| Crystal | Symmetry | Case | Functional | Remark | Surface energy [J/m2] | measured |
|---|---|---|---|---|---|---|
| ZrPbF6 | Cmme | (110) surface plane, slab thickness = 15.6 Å | r2SCAN | - | 0.40 | - |
| CsTlF2 | C2/m | (001) surface, 16.2 Å film | HSE06 | - | 0.14 | - |
| FeRh2In | Fm-3m | (110) surface, 8.7 Å film | r2SCAN | - | 1.63 | - |
| MnMgF4 | C2/c | (010) surface plane, slab thickness = 10.8 Å | WC | doubtful: it includes the strain energy of another functional's geometry | 0.52 | - |
| Ti | P6/mmm | (10-11) surface, 20.5 Å film | spline MEAM (force field) | - | 1.60 | Ti (phase not stated): mean surface energy 1.69 J/m² (at the melting point) |
| NiHf2 | I4/mcm | (100) surface plane, slab thickness = 9.5 Å | PBEsol | - | 2.28 | - |
| Ru2TiGe | Fm-3m | (110) surface plane, slab thickness = 6.4 Å | r2SCAN+SOC | - | 2.42 | - |
| CoMnNbHf | F-43m | (110) surface plane, slab thickness = 6.5 Å | r2SCAN | - | 2.25 | - |
| monoclinic SnCsCl3 | P21/c | (001) surface plane, slab thickness = 23.0 Å | PET-MAD-S 1.6+D3(BJ) (machine-learned potential) | - | 0.14 | - |
| NbTaO5 | P21/m | (010) surface plane, slab thickness = 3.8 Å | PBEsol | - | 0.60 | - |
| Na2LiRhH6 | Fm-3m | (110) surface, 5.1 Å film | HSE06 | - | 0.50 | - |
| TaCs3O4 | I-42m | (100) surface plane, slab thickness = 15.3 Å | TM | doubtful: it includes the strain energy of another functional's geometry | 0.29 | - |
| ordered InP0.2As0.8 | Imm2 | (100) surface plane, slab thickness = 4.3 Å | r2SCAN | - | 0.49 | - |
| KBS2 | R-3c | (11-20) surface plane, slab thickness = 7.8 Å | r2SCAN | - | 0.27 | - |
| Au2AgZn4 | R-3m | (0001) surface, 6.9 Å film | GAM | - | 0.60 | - |
| Ni2PdSc3 | P4/mmm | (110) surface plane, slab thickness = 9.0 Å | r2SCAN | - | 1.36 | - |